## tetragonal Rh₃Si (No. 140), In(Si) center, 1 in 8
hybrid DFT (HSE06) results
density of states within about 0.4 eV of the Fermi level: 0.572 states/eV per atom

## B2 PdCu (No. 221), Ga(Cu) center, 12.5% Ga
LAK results
density of states within about 0.4 eV of the Fermi level: 0.359 states/eV per atom

## orthorhombic Ba₃Pb₅ (No. 63), Ag(Pb) center (11-fold site), 1 in 20
vdW-DF3-opt1 results
density of states within about 0.4 eV of the Fermi level: 0.550 states/eV per atom

## tetragonal Sc₄AsTe₃ (No. 139)
DFT (r2SCAN) results
density of states within about 0.4 eV of the Fermi level: 0.583 states/eV per atom

## tetragonal Ti₈Sn (No. 139), V(Ti)[0] center (next to 2 Sn and 10 Ti), 27-atom cell
DFT (PBEsol) results
density of states within about 0.4 eV of the Fermi level: 1.294 states/eV per atom

## hexagonal Y₈Ru (No. 189), Heᵢ[0] center, 27-atom cell
r²SCAN+SOC results
density of states within about 0.4 eV of the Fermi level: 1.163 states/eV per atom

## hexagonal Ni₃AgIn₂ (No. 187), Si(In) center (6-fold site), 1 in 12
HISS results
density of states within about 0.4 eV of the Fermi level: 0.368 states/eV per atom

## L10 NiFe (No. 123), Ge(Ni) center, 25% Ge
DFT (r2SCAN) results
density of states within about 0.4 eV of the Fermi level: 0.559 states/eV per atom
spin polarisation near the Fermi level: -39.25 %
net spin moment of the cell: 12.89 μB
largest spin moment on one atom: 2.890 μB

## hexagonal V₂CSi (No. 194), Vac(Si)[0] center, 32-atom cell
optB86b-vdW results
density of states within about 0.4 eV of the Fermi level: 0.603 states/eV per atom

## trigonal Hf₂TaS₂Se₄ (No. 156)
vdW-DF3-opt2 results
density of states within about 0.4 eV of the Fermi level: 0.291 states/eV per atom

## monoclinic MgIr₂Sn₂ (No. 13), Al(Sn) center (4-fold site), 1 in 12
DFT (PBEsol) results
density of states within about 0.4 eV of the Fermi level: 0.387 states/eV per atom

## cubic HfPdAgIn (No. 216), Cd(In) center, 1 in 8
DFT (LDA) results
density of states within about 0.4 eV of the Fermi level: 0.438 states/eV per atom

## tetragonal UCoGa₅ (No. 123), Ir(Co) center, 1 in 4
hybrid DFT (HSE06) results
density of states within about 0.4 eV of the Fermi level: 0.400 states/eV per atom

## cubic LaAg₄Zn (No. 216), Zr(La) center, 1 in 4
DFT (r2SCAN) results
density of states within about 0.4 eV of the Fermi level: 0.442 states/eV per atom

## hexagonal ZrNi₃Ge₂ (No. 194)
DFT (PBEsol) results
density of states within about 0.4 eV of the Fermi level: 0.637 states/eV per atom
shear modulus (Hill average): 51.27 GPa
Young's modulus (Hill average): 140.2 GPa
elastic constant C11: 268.4 GPa
elastic constant C12: 198.8 GPa
elastic constant C13: 109.4 GPa

## AuCu3 (P63/mmc), Li substituting for Cu, 1 in 18
N12 results
density of states within about 0.4 eV of the Fermi level: 0.301 states/eV per atom

## rock-salt TaC (Fm-3m), Na substituting for Ta, 1 in 27
DFT (PBEsol) results
density of states within about 0.4 eV of the Fermi level: 0.282 states/eV per atom

## Lu2V3O8 (C2/m)
vdW-DF results
density of states within about 0.4 eV of the Fermi level: 0.506 states/eV per atom
spin polarisation near the Fermi level: 97.89 %
largest spin moment on one atom: 1.627 μB

## triclinic Y₆Bi₂Sb₃Te (No. 2), In(Sb) center (site 1 of 2), 1 in 9
BEEF-vdW results
density of states within about 0.4 eV of the Fermi level: 0.258 states/eV per atom

## orthorhombic Zr₃Ti₄As₄ (No. 71), V(Zr)[0] center (11-fold site), 33-atom cell
hybrid DFT (HSE06) results
density of states within about 0.4 eV of the Fermi level: 0.479 states/eV per atom

## tetragonal PdCrO₄ (No. 109)
DFT (r2SCAN) results
density of states within about 0.4 eV of the Fermi level: 0.262 states/eV per atom
spin polarisation near the Fermi level: 94.15 %
largest spin moment on one atom: 1.889 μB

## cubic MgFeRhPt (No. 216), Ni(Rh) center, 1 in 8
DFT (PBEsol) results
density of states within about 0.4 eV of the Fermi level: 0.874 states/eV per atom
spin polarisation near the Fermi level: -72.25 %
net spin moment of the cell: 32.12 μB
largest spin moment on one atom: 3.230 μB

## CuIn (P63/mmc)
r²SCAN+D3(BJ)+SOC results
remark: doubtful
density of states within about 0.4 eV of the Fermi level: 0.378 states/eV per atom

## tetragonal CaPt₃B (No. 99), S(B) center, 1 in 8
DFT (r2SCAN) results
density of states within about 0.4 eV of the Fermi level: 0.295 states/eV per atom